When a layer of atomic N on the Ru(0001) surface (N areal density 10.5 atoms nm⁻²) is calculated with BEEF-vdW on rescaled rev-vdW-DF2 geometries (remark: the same calculation in rev-vdW-DF2 missed its lab check on pure metals; metastable, as a structure with two adatoms bonded lies lower), the mean adsorption energy per N atom (N taken from gaseous NH3 minus 3/2 H2, negative if exothermic) is 0.65 eV.

When a layer of atomic N on the Rh(111) surface (N areal density 5.3 atoms nm⁻²) is calculated with RPBE on rescaled rev-vdW-DF2 geometries (remark: the same calculation in rev-vdW-DF2 missed its lab check on pure metals), the mean adsorption energy per N atom (N taken from gaseous NH3 minus 3/2 H2, negative if exothermic) is 0.80 eV.